First-principles data

Task: estimate the HISS result for a Ga dangling bond (backed by three N) with the Ga replaced by Mg, near the interface of Si₃N₄ on the polar faces of Al₀.₂₅Ga₀.₇₅N (0.6 Å into the Al0.25Ga0.75N from interface 1, the metal face, (0001), of Al0.25Ga0.75N against Si3N4) (remark: one site in one model; the defect moves or rebonds away from this site; the same calculation in HSE06 missed its lab check).
Answer: transition level above valence band of Al0.25Ga0.75N (0/-2) 3.88 eV